MgIn5Ga (space group Pbcm) by r2SCAN, from the optical spectrum → free-carrier plasma frequency ω_p 5.54 eV
Pr2MgSn4 (space group Pnma), wavelength: 633, thickness: 10 by PBEsol, from the optical spectrum → free-carrier plasma frequency ω_p 2.51 eV
In3Se4 (space group R-3m) by r2SCAN+rVV10, from the optical spectrum → free-carrier plasma frequency ω_p 3.38 eV
Zr9S2 (space group P21/c) by r2SCAN, from the optical spectrum → free-carrier plasma frequency ω_p 1.70 eV
CaMg4HgSi (space group P4/mmm) by r2SCAN, from the optical spectrum → free-carrier plasma frequency ω_p 3.99 eV
Mg3Zr4N7 (space group I4/mmm), wavelength: 1064, thickness: 10 by PBEsol, from the optical spectrum → free-carrier plasma frequency ω_p 3.72 eV
MnPtAl (space group P63/mmc) by r2SCAN, from the optical spectrum → free-carrier plasma frequency ω_p 6.47 eV
SrNiH3 (space group Pm-3m) by r2SCAN, from the optical spectrum → free-carrier plasma frequency ω_p 4.89 eV
Ti7N8 (space group Fm-3m) by r2SCAN, from the optical spectrum → free-carrier plasma frequency ω_p 5.36 eV
CaTi4N5 (space group R-3m) by r2SCAN, from the optical spectrum → free-carrier plasma frequency ω_p 4.32 eV
Pr4BiPdTe3 (space group R3m) by r2SCAN+rVV10, from the optical spectrum → free-carrier plasma frequency ω_p 4.21 eV
Ca2Al3Zr16N21 (space group R3m) by r2SCAN, from the optical spectrum → free-carrier plasma frequency ω_p 5.10 eV
CaNd3Te4 (space group Pm-3m) by r2SCAN, from the optical spectrum → free-carrier plasma frequency ω_p 4.89 eV
BaAuO2 (space group P4/mmm) by r2SCAN, from the optical spectrum → free-carrier plasma frequency ω_p 4.94 eV
Th2CBr2 (space group R-3m) by r2SCAN+rVV10, from the optical spectrum → free-carrier plasma frequency ω_p 1.68 eV
Sr3Si4As (space group R-3m) by r2SCAN+rVV10, from the optical spectrum → free-carrier plasma frequency ω_p 2.15 eV
LiHg2 (space group P6222) by r2SCAN, from the optical spectrum → free-carrier plasma frequency ω_p 5.17 eV
Sc3S4 (space group Cmmm) by r2SCAN, from the optical spectrum → free-carrier plasma frequency ω_p 3.71 eV
NiCu11Al8 (space group R-3m) by r2SCAN, from the optical spectrum → free-carrier plasma frequency ω_p 7.19 eV
Cu21OTe16 (space group Pm), wavelength: 633, thickness: 10 by r2SCAN, from the optical spectrum → free-carrier plasma frequency ω_p 2.22 eV
LiLa2Ge6 (space group Amm2) by r2SCAN, from the optical spectrum → free-carrier plasma frequency ω_p 3.80 eV
Y2GaSiI2 (space group P3m1) by r2SCAN, from the optical spectrum → free-carrier plasma frequency ω_p 3.29 eV
NbS2 (space group R-3m), wavelength: 633, thickness: 10 by r2SCAN, from the optical spectrum → free-carrier plasma frequency ω_p 4.39 eV
AlTa3N4 (space group Pm-3m) by r2SCAN, from the optical spectrum → free-carrier plasma frequency ω_p 8.96 eV